Computed values

reaction Ir(hfac)(CO)2(g) + 5 HCOOH(g) → Ir(s) + 2 CO2(g) + 10 CO(g) + 5/2 H2(g) + 6 HF(g), hfac: hexafluoroacetylacetonate / rev-vdW-DF2 (remark: this method missed its lab check, putting depositions too far uphill) / reaction energy (electronic): 7.48 eV / reaction free energy at 200 °C with each gas at 1 bar: -4.00 eV / reaction free energy at 300 °C with each gas at 1 bar: -6.11 eV / reaction free energy at 400 °C with each gas at 1 bar: -8.21 eV
Zn<sub>2</sub>SnO<sub>4</sub> (P<sub>4122</sub>) with 12.5% of the Sn sites occupied by Ce (1.5×10²¹ cm⁻³), regularly spaced neutral dopants, constrained to the pristine r2SCAN cell, no SO coupling / r²SCAN (remark: not checked against measurements) / E<sub>V</sub>(doped) − E<sub>V</sub>(undoped) with the host cores aligned: 0.002 eV / Bloch character retained by the valence band edge: 96 % / VBM weight on Ce: 0.7 % / doping-induced conduction band edge shift (aligned at the host cores): 0.204 eV / Bloch character retained by the conduction band edge: 87 % / percentage contribution of cerium to the conduction band minimum (CBM): 1.9 %
regular Hf atom (as a self-trapping site) near the interface of HfO2/SiO2 on Si0.75Ge0.25(001) strained to Si, 0.7 Å into the amorphous SiO2 from interface 2, the first interface of SiO2 with HfO2, at a site bonded to 5 O / TASK (remark: one site in one model; one charge is only metastable; the same calculation in HSE06 missed its lab check) / ε(0/-1) − E<sub>VBM</sub>, Si<sub>0.75</sub>Ge<sub>0.25</sub>: 1.25 eV
non-crystalline In-Zn oxide of metal composition In:Zn = 1:2, Zn atom (bonded to 4 O; 3.85 Å from the defect) at interstitial H (charge -1; as a hydroxyl; nearest metals In at 2.5 Å, In at 2.6 Å, In at 2.8 Å, In at 2.9 Å and In at 3.3 Å) / HSE06 on r2SCAN geometries (remark: such values missed their lab check; a learned potential made the glass; metals trap two of the electrons, and in HSE06 such forms are almost never as stable as charge +1; includes a lasting rearrangement of the glass) / C_Q (e²qQ/h) of ⁶⁷Zn: 23.6 MHz